DFT results

Formula, Symmetry, System, expt., Method, Remark, Result
orthorhombic Br2ClNi2P, "Pmm2, No. 25", "nanosheet, 2 layers", -, PBE+D3(BJ), -, density of states within about 0.2 eV of the Fermi level 0.365 states/eV per atom; spin polarisation near the Fermi level 1.44 %; largest spin moment on one atom 0.784 μB
monoclinic palladium platinum sulfide PdPtS2, "P2/m, No. 10", -, -, GGA-PBE, -, lattice constant a 7.069 Å; lattice constant b 3.536 Å; lattice constant c 7.082 Å; density 7.917 g/cm³; mean distance to the nearest neighbour 2.333 Å; β of the conventional cell 119.9 °
LaCu2Ge2, I4/mmm, "(100) surface, 4.2 Å film", -, SevenNet-0 (machine-learned potential), -, surface energy 1.0 J/m²
trigonal scandium aluminum nitride Sc5AlN6, "P31m, No. 157", -, -, GGA-PBEsol, -, formation energy -1.8 eV per atom
hexagonal zinc metatitanate(0001) surface, -, 4.6 Å film, bulk ZnTiO3 (R-3): band gap 3.1 eV, r²SCAN, -, computed smallest direct gap 3.573 eV
tetragonal double perovskite GaO6SbSr2, -, "neutral vacant Sb site, 40-atom cell, from the pure elements", -, r²SCAN, -, formation energy 13.0 eV
monoclinic HfO2, P21/c, -, "formation enthalpy -1144.7 kJ/mol (monoclinic, 298 K)", GGA-PBE, doubtful: it includes the strain energy of another functional's geometry, formation energy -3.6 eV per atom
orthorhombic ordered W0.5Mo0.5(010) surface, "Cmmm, No. 65", 13.5 Å film, -, GGA-PBEsol, doubtful: it includes the strain energy of another functional's geometry, surface energy 3.5 J/m²
rhombohedral magnesium copper oxide MgCuO3(0001) surface, "R-3, No. 148", 9.1 Å film, -, r²SCAN, -, computed band gap 0.5 eV
tetragonal CoIr intermetallic, "P4/mmm, No. 123", -, -, GGA-PBE, doubtful: the cell and its end members may not have kept one structure, energy of mixing from Ir and Co in the Fm-3m structure 22.41 meV/atom
1T-hafnium disulphide, "P-3m1, No. 164", "P substitutional on S, under +1.6% of biaxial strain in the (0001) plane, 1 in 18", -, PET-MAD-S 1.6+D3(BJ) (machine-learned potential), -, substitution energy 2.7 eV
trigonal AlGa3N2P2, "P3m1, No. 156", "neutral vacant Ga site (site 1 of 3), 32-atom cell, from the pure elements", -, r²SCAN, doubtful: it includes the strain energy of another functional's geometry, formation energy 1.8 eV